Calculated properties

[r2SCAN+rVV10] molybdenite (molybdenum disulfide) (space group P6₃/mmc): mean Bader atomic volume of molybdenum = 12.4 Å3, mean Bader atomic volume of sulfur = 20.9 Å3
[DFT (r2SCAN)] hexagonal hafnium iron silicide Hf₂Fe₃Si (space group P6₃/mmc): mean Bader atomic volume of hafnium = 13.7 Å3, mean Bader atomic volume of iron = 13.8 Å3, mean Bader atomic volume of silicon = 16.2 Å3
[DFT (r2SCAN)] PdAuZn4 (space group C2/m): mean Bader atomic volume of palladium = 18.3 Å3, mean Bader atomic volume of gold = 21.3 Å3, mean Bader atomic volume of zinc = 13.5 Å3
[DFT (r2SCAN)] orthorhombic Ca-Rh-Al compound CaRhAl₄ (space group Pmma): mean Bader atomic volume of calcium = 14.0 Å3, mean Bader atomic volume of rhodium = 37.2 Å3, mean Bader atomic volume of aluminum = 14.8 Å3
[DFT (r2SCAN)] SrPtSeO6 (space group P312): mean Bader atomic volume of strontium = 17.6 Å3, mean Bader atomic volume of platinum = 12.9 Å3, mean Bader atomic volume of selenium = 6.5 Å3, mean Bader atomic volume of oxygen = 13.8 Å3
[DFT (r2SCAN)] tetragonal Y-Pd-In compound YPd₂In₇ (space group I4/mmm): mean Bader atomic volume of yttrium = 16.9 Å3, mean Bader atomic volume of palladium = 21.8 Å3, mean Bader atomic volume of indium = 23.9 Å3
[r2SCAN+rVV10] Cs3MoS4 (space group Pnma): mean Bader atomic volume of cesium = 38.1 Å3, mean Bader atomic volume of molybdenum = 15.4 Å3, mean Bader atomic volume of sulfur = 36.3 Å3
[DFT (r2SCAN)] monoclinic calcium actinium hafnium oxide CaAc₂HfO₆ (space group P2₁/c): mean Bader atomic volume of calcium = 11.1 Å3, mean Bader atomic volume of actinium = 21.6 Å3, mean Bader atomic volume of hafnium = 9.8 Å3, mean Bader atomic volume of oxygen = 14.6 Å3
[r2SCAN+rVV10] orthorhombic Rb₂MgPo₂ (space group Ibam): mean Bader atomic volume of rubidium = 32.5 Å3, mean Bader atomic volume of magnesium = 7.9 Å3, mean Bader atomic volume of polonium = 69.6 Å3
[r2SCAN+rVV10] orthorhombic Sr-Sn-Bi compound Sr₂Sn₂Bi (space group Cmmm): mean Bader atomic volume of strontium = 21.8 Å3, mean Bader atomic volume of tin = 36.7 Å3, mean Bader atomic volume of bismuth = 48.7 Å3
[DFT (r2SCAN)] ScIr3B (space group Pm-3m): mean Bader atomic volume of scandium = 9.7 Å3, mean Bader atomic volume of iridium = 18.3 Å3, mean Bader atomic volume of boron = 5.3 Å3
[r2SCAN+U] triclinic Sr₅La₃Mn₄W₄O₂₄ (space group P1): mean Bader atomic volume of strontium = 15.9 Å3, mean Bader atomic volume of lanthanum = 17.9 Å3, mean Bader atomic volume of manganese = 9.5 Å3, mean Bader atomic volume of tungsten = 9.2 Å3, mean Bader atomic volume of oxygen = 13.1 Å3
[DFT (r2SCAN)] orthorhombic sodium copper hafnium sulfide NaCuHfS₃ (space group Cmcm): mean Bader atomic volume of sodium = 9.7 Å3, mean Bader atomic volume of copper = 12.3 Å3, mean Bader atomic volume of hafnium = 12.2 Å3, mean Bader atomic volume of sulfur = 27.2 Å3
[DFT (r2SCAN)] Mo2Ru3Ga (space group P4/mmm): mean Bader atomic volume of molybdenum = 13.5 Å3, mean Bader atomic volume of ruthenium = 15.9 Å3, mean Bader atomic volume of gallium = 10.9 Å3
[DFT (r2SCAN)] hexagonal barium yttrium titanium oxide Ba₆Y₂Ti₄O₁₇ (space group P6₃/mmc): mean Bader atomic volume of barium = 23.7 Å3, mean Bader atomic volume of yttrium = 12.0 Å3, mean Bader atomic volume of titanium = 7.5 Å3, mean Bader atomic volume of oxygen = 15.1 Å3
[DFT (r2SCAN)] orthorhombic Eu-Rh-In compound EuRhIn (space group Pnma): mean Bader atomic volume of europium = 19.9 Å3, mean Bader atomic volume of rhodium = 25.5 Å3, mean Bader atomic volume of indium = 22.1 Å3